DFT results

SrMn₂Sb₂ (P-3m1, no. 164), Sb-site S (SSb), 1 in 12 by r²SCAN+rVV10 (remark: doubtful: it includes the strain energy of another functional's geometry) => ΔE_sub -0.78 eV
Fr3HCl2 (P-3m1), Cs substituting for Fr (next to 3 Cl and 3 H), 1 in 12 by PET-MAD-S 1.6 (machine-learned potential) => ΔE_sub -0.42 eV
TiZrCN (P4mm, no. 99), C-site H (HC) (next to 5 Ti and 1 Zr), 1 in 8 by r²SCAN => ΔE_sub 1.02 eV
Ba₃InSe₄Br (Fmmm, no. 69), Br-site I (IBr), 1 in 4 by optB88-vdW (remark: doubtful: it includes the strain energy of another functional's geometry) => ΔE_sub 0.76 eV
IGZO (InGaZnO₄) (R3m, no. 160), Zn-site Be (BeZn), 1 in 7 by PBEsol => ΔE_sub -1.88 eV
C38-type manganese aluminum germanide, Mn-site vanadium, 1 in 8 by PBEsol => ΔE_sub 0.13 eV
TaMoRu₃Pt₃ (P-6m2, no. 187), Pt-site Cu (CuPt), 1 in 9 by PBEsol => ΔE_sub 0.98 eV
hexagonal cadmium telluride, Cd-site Se (SeCd), 1 in 18 by MACE-MPA-0 (machine-learned potential) => ΔE_sub 2.11 eV
Sc3FeC3 (Cmcm), Os substituting for Fe, 1 in 4 by HSE06 (remark: doubtful) => ΔE_sub -1.27 eV
sodium borohydride (NaBH₄) (P4₂/nmc, no. 137), B-site Ga (GaB), 1 in 8 by AM05 (remark: doubtful: it includes the strain energy of another functional's geometry) => ΔE_sub 1.57 eV
Hf₂Ti₂BiSb (I4mm, no. 107), Sb-site Cd (CdSb), 1 in 5 by r²SCAN => ΔE_sub 2.03 eV
SiGe (P-6m2, no. 187), Ge-site Sn (SnGe) (site 1 of 3), 1 in 24 by PET-OMat-S (machine-learned potential) => ΔE_sub 0.45 eV
CuRhSiS₄ (Imma, no. 74), Rh-site Pt (PtRh), 1 in 4 by PBEsol => ΔE_sub 1.19 eV
CrVO4-type indium vanadate, vanadium-site Se (Se_V), 1 in 6 by r²SCAN => ΔE_sub 7.87 eV
dinickel boride (Ni₂B) (I4/mcm, no. 140), B-site Te (TeB), 1 in 8 by PBEsol => ΔE_sub 3.99 eV
Sr2Rh3Sn (R-3m), Bi substituting for Sn, 1 in 4 by r²SCAN+SOC (remark: doubtful: it includes the strain energy of another functional's geometry) => ΔE_sub 0.59 eV
Ca5P8 (C2/m), La substituting for Ca (site 1 of 3), 1 in 10 by r²SCAN+rVV10 (remark: doubtful: it includes the strain energy of another functional's geometry) => ΔE_sub 0.09 eV
BaZrO3 (I4/mcm), Ir substituting for Zr, 1 in 6 by r²SCAN+rVV10 (remark: doubtful: it includes the strain energy of another functional's geometry) => ΔE_sub 8.90 eV
rhodium triarsenide (RhAs₃) (Im-3, no. 204), Rh-site Co (CoRh), 1 in 8 by MACE-MPA-0 (machine-learned potential) => ΔE_sub 0.69 eV
Ge₈SSe₃Te₄ (Pm, no. 6), Te-site Bi (BiTe) (site 4 of 4), 1 in 8 by rVV10 => ΔE_sub 1.14 eV
Mg₃WPt₁₂ (P4/mmm, no. 123), Mg-site Ca (CaMg) (site 1 of 2), 1 in 6 by N12 => ΔE_sub 0.17 eV
L11 PtCu, Cu-site Pb (PbCu), 1 in 16 by PET-MAD-S 1.6 (machine-learned potential) => ΔE_sub 0.96 eV
CsRbAuP (Amm2, no. 38), P-site Te (TeP) (6-fold site), 1 in 8 by r²SCAN (remark: doubtful) => ΔE_sub 0.05 eV
Pb₇SnS₈ (I4/mmm, no. 139), Pb-site Sb (SbPb) (site 1 of 2), 1 in 14 by PET-OMAD-S (machine-learned potential) => ΔE_sub 1.02 eV